1. orthorhombic Pt₅PdSi₃ (Amm2): HSE06 (remark: doubtful: it includes the strain energy of another functional's geometry) formation energy -0.81 eV per atom
2. monoclinic WRe₂S₂Se₄ (Cm): r2SCAN (remark: doubtful: it includes the strain energy of another functional's geometry) formation energy -0.45 eV per atom
3. Ta2Ti3Mn (R-3m): PBEsol formation energy -0.08 eV per atom
4. tetragonal HfNi₂Si₂ (I4/mmm): MS0 formation energy -0.64 eV per atom
5. orthorhombic ZrB (Cmcm): PBEsol formation energy -0.73 eV per atom
6. Hf2ZnIn (P4/mmm): PBEsol formation energy -0.20 eV per atom
7. Be2SeTe (I-42d): vdW-DF-cx formation energy -0.58 eV per atom
8. InGa2Al2Sb5 (I-4m2): PBEsol formation energy -0.09 eV per atom
9. Zr6Cr3Ir2Pd (Cmmm): TM (remark: doubtful: it includes the strain energy of another functional's geometry) formation energy -0.32 eV per atom
10. tetragonal BaMgAg₂Te₂F₂ (P4mm): PET-MAD-S 1.6 (machine-learned potential) formation energy -1.78 eV per atom
11. tetragonal CaMgScAg₃ (I4/mmm): GAM formation energy -0.08 eV per atom
12. rhombohedral InAlTe₃ (R32): HSE06 (remark: doubtful: it includes the strain energy of another functional's geometry) formation energy -0.37 eV per atom
13. LaGaIn2O6 (R-3): SevenNet-l3i5 (machine-learned potential) formation energy -2.04 eV per atom
14. tetragonal WPtNi (P4/nmm): r2SCAN formation energy -0.08 eV per atom
15. monoclinic In₃GaSeS₃ (Pm): PET-OMat-S (machine-learned potential) formation energy -0.51 eV per atom
16. rhombohedral Fe₂Se₃ (R-3c): PET-OMat-S (machine-learned potential) formation energy -0.24 eV per atom